Compound & Space group & Case & Theory & Result \\
\hline
delta′-Ti2N & I41/amd & - & HSE06 hybrid DFT & lowest optical phonon frequency at Γ (imaginary shown as negative) 226.6 cm-1 \\
cubic ZnGaYLa & F-43m & in the unit cell of LaYGaAl & r2SCAN+D3(BJ) & density of states N(E) averaged over approximately E$_F$ ± 0.2 eV 0.757 states/eV per atom; mean Fermi velocity ⟨v$_F$⟩ 3.300 10⁵ m/s \\